At the HSE level, Al3BO6 in Pnma shows a theoretical band-gap energy of 7.6 eV.
According to r2SCAN+rVV10, YSiTe₃ in R-3, #148 has a theoretical band-gap energy of 1.2 eV.
At the HSE06+D3 level, Ga₂Cu₂Ca₂Ba₂O₆SeS in P2₁/m, #11 shows a theoretical band-gap energy of 1.8 eV.
According to HSE, Hf₂PbO₅ in P2₁/c, #14 has a theoretical band-gap energy of 3.9 eV.